Q: What does r²SCAN+rVV10//rev-vdW-DF2 give for β-tungsten diphosphide (remark: not checked against measurements)?
A: The enthalpy of formation at 298 K from solid W and black phosphorus (harmonic approximation) is -0.420 eV/atom.

Q: What does rev-vdW-DF2 give for Ru2P in Pnma (remark: not checked against measurements; has imaginary modes)?
A: The enthalpy of formation at 298 K from solid Ru and black phosphorus (harmonic approximation) is -0.375 eV/atom.

Q: What does rev-vdW-DF2 give for orthorhombic tungsten monophosphide (remark: not checked against measurements)?
A: The enthalpy of formation at 298 K from solid W and black phosphorus (harmonic approximation) is -0.384 eV/atom.

Task: estimate the RPBE//rev-vdW-DF2 result for orthorhombic B6C in Cmcm, #63 (remark: not checked against measurements).
Answer: enthalpy of formation at 298 K (harmonic approximation) -0.037 eV/atom

Q: What does rev-vdW-DF2 give for cubic nickel triphosphide in Im-3, #204 (remark: not checked against measurements)?
A: The enthalpy of formation at 298 K from solid Ni and black phosphorus (harmonic approximation) is -0.328 eV/atom.

Task: estimate the RPBE//rev-vdW-DF2 result for Ta3B2 in P4/mbm (remark: not checked against measurements).
Answer: enthalpy of formation at 298 K (harmonic approximation) -0.683 eV/atom

Q: What does rev-vdW-DF2 give for trigonal Al3Pt2 in P-3m1, #164?
A: The enthalpy of formation at 298 K (harmonic approximation) is -0.988 eV/atom.

Q: What does rev-vdW-DF2 give for hexagonal Co3Si in P63/mmc, #194?
A: The enthalpy of formation at 298 K (harmonic approximation) is -0.265 eV/atom.

Task: estimate the rev-vdW-DF2 result for rhombohedral platinum(III) bromide in R-3, #148 (remark: not checked against measurements).
Answer: Δ_fH at T = 298 K, harmonic, referenced to Pt(s) + Br2(g) at p(Br2) = 1 bar -0.459 eV/atom

Task: estimate the r²SCAN+rVV10//rev-vdW-DF2 result for V3B4 in Immm (remark: not checked against measurements).
Answer: enthalpy of formation at 298 K (harmonic approximation) -0.891 eV/atom

Task: estimate the RPBE//rev-vdW-DF2 result for rhombohedral P3Pd7 in R-3, #148 (remark: not checked against measurements; counts from a falsely ferromagnetic state of an element).
Answer: enthalpy of formation at 298 K from solid Pd and black phosphorus (harmonic approximation) -0.477 eV/atom

Task: estimate the RPBE//rev-vdW-DF2 result for rutile NiF2 in P42/mnm (remark: not checked against measurements; open d shells are described poorly without a U).
Answer: Δ_fH at T = 298 K, harmonic, referenced to Ni(s) + F2(g) at p(F2) = 1 bar -1.634 eV/atom

Task: estimate the r²SCAN+rVV10//rev-vdW-DF2 result for orthorhombic platinum(VI) fluoride (remark: not checked against measurements; open d shells are described poorly without a U).
Answer: Δ_fH at T = 298 K, harmonic, referenced to Pt(s) + F2(g) at p(F2) = 1 bar -1.230 eV/atom

Q: What does rev-vdW-DF2 give for beta-palladium monohydride (remark: not checked against measurements; counts from a falsely ferromagnetic state of an element; has imaginary modes)?
A: The Δ_fH at T = 298 K, harmonic, referenced to Pd(s) + H2(g) at p(H2) = 1 bar is -0.093 eV/atom.

Task: estimate the r²SCAN+rVV10//rev-vdW-DF2 result for rock-salt vanadium mononitride in Fm-3m, #225 (remark: not checked against measurements; has imaginary modes).
Answer: Δ_fH at T = 298 K, harmonic, referenced to V(s) + N2(g) at p(N2) = 1 bar -1.234 eV/atom

Q: What does optB88-vdW//rev-vdW-DF2 give for zinc-blende aluminium phosphide (remark: not checked against measurements; has imaginary modes)?
A: The enthalpy of formation at 298 K from solid Al and black phosphorus (harmonic approximation) is -0.762 eV/atom.